Computed values

| Compound | Symmetry | Case | Theory | Remark | Result |
|---|---|---|---|---|---|
| gas-phase fragmentation of GeCl(OH)₂⁺ to Cl⁺ and neutral Ge(OH)₂ | - | - | ωB97M-V//ωB97X-D3(BJ) | not checked against measurements | dissociation energy D_0 6.79 eV |
| WC | P-6m2 | Mn migration by the interstitial mechanism | PBEsol on r2SCAN geometries | not checked against measurements | barrier to migration parallel to the (001) plane 2.77 eV; E_m (3D), upper bound 4.40 eV; highest saddle-point energy along the Mn diffusion path relative to bulk Mn 9.29 eV |
| baddeleyite (zirconium(IV) oxide) | - | ruthenium dopant on a zirconium site, net spin 0 μB at charge -2 and 1 μB at charge -3 | DD-r2SCAN | a lower electronic state was found; one charge is never the lowest (negative U); such values missed their lab check | vertical defect-to-conduction-band transition energy, initial charge -3 3.09 eV |
| gaseous SnEtCl | - | name: chloro(ethyl)tin | ωB97M-V//ωB97X-D3(BJ) | - | GS spin multiplicity 1 |
| Mo₃Al | Pm3̄n, No. 223 | (110) surface plane, outer planes as cut: Mo2/Al2/Mo2/Mo2 at depths of 0.0/0.9/1.8/2.6 Å | rev-vdW-DF2 | not checked against measurements | electron work function 4.1 eV |
| substitutional defect Al_Se in an unsupported 2H-WSe₂ sheet one monolayer thick | - | - | HSE | the spin is unsure; such sites, shapes and spins missed their lab check | total magnetic moment (spin only) in charge state +1 0.0 μ_B |
| organosilica glass (SiCOH) with Si:CH3 = 3:2 (model composition Si₂₇C₁₈O₄₅H₅₄) | - | one triplet O2 molecule, at one cell's lowest site, centred 2.62 Å from the nearest atom of the undisturbed glass, closest contact O to H 2.61 Å, at rest | r2SCAN+rVV10 | the glass is a bond-switching model; the search can miss sites where the gas takes an electron or reacts | harmonic wavenumber ν̃ of the highest-frequency guest mode in a rigid glass matrix 1630 1/cm; 2nd highest harmonic frequency of the guest (host atoms fixed) 90 1/cm; 3rd highest harmonic frequency of the guest (host atoms fixed) 90 1/cm; 4th highest harmonic vibrational wavenumber of the guest in the rigid glass 80 1/cm; 5th highest harmonic vibrational wavenumber of the guest in the rigid glass 60 1/cm; 6th highest harmonic vibrational wavenumber of the guest in the rigid glass 40 1/cm |
| rutile tin(IV) oxide | P4₂/mnm, No. 136 | magnesium dopant on a tin site, in its lowest form at each charge | DD-r2SCAN | the supercell may bias an open shell's anisotropy; not checked against measurements | strain derivative of the formation energy in charge state 0 under tensile biaxial strain in the (001) plane -75 meV/%; slope of defect formation energy vs. axial tensile strain, uniaxial stress in the [100] direction, q = 0 -15 meV/% |
| reaction Ru(dmbd)(CO)3* + O* → Ru(CH3C(CH)C(CH2)CH3)(CO)3* + OH* on Ru(0001) | - | dmbd: 2,3-dimethylbutadiene | rev-vdW-DF2 | this method missed its lab check; a ligand is bound by another atom than usual | E_a relative to separately adsorbed reactants 1.93 eV |
| α-aluminum(III) oxide | R3̄c, No. 167 | iron dopant on an aluminum site, neutral, 5 unpaired electrons, 1e20 defects/cm³ | r2SCAN + T-matrix and Boltzmann transport | this method missed its lab check; leaves out scattering by the defect's spin or reorientation | mean rate of pure mass-difference scattering of phonons by defects at 2 THz 0.089 ns⁻¹; mean rate of pure mass-difference scattering of phonons by defects at 3 THz 0.55 ns⁻¹; mean rate of pure mass-difference scattering of phonons by defects at 4 THz 2.4 ns⁻¹; mean rate of pure mass-difference scattering of phonons by defects at 6 THz 39 ns⁻¹; mean rate of pure mass-difference scattering of phonons by defects at 8 THz 73 ns⁻¹; mean rate of pure mass-difference scattering of phonons by defects at 12 THz 34 ns⁻¹ |
| aqueous half-reaction [Cu(OH)4]⁻ + e⁻ ⇌ [Cu(OH)4]²⁻ | - | - | PBE0-D3(BJ)/SMD//B3LYP-D4 with no outer waters and a literature proton hydration energy | the same calculation in ωB97M-V/SMD missed its lab check; the method's mean absolute error on like measurements is 0.38 V | standard electrode potential relative to the standard hydrogen electrode (SHE) 0.39 V |
| TiAlN2 | I41/amd | H trapped at a vacancy of Al, H next to 1 N, one Ti atom moved from its own site to a site of Al | r²SCAN | - | shortest H-N interatomic distance 1.03 Å; off-centre distance of hydrogen from the closest ideal titanium site (vacated) 1.00 Å |